| crystal | symmetry | system | method | surface energy [J/m²] |
|---|---|---|---|---|
| HfO2 | Pca21 | (100) surface, 5.2 Å film | MACE-MPA-0 (machine-learned potential) | 0.94 |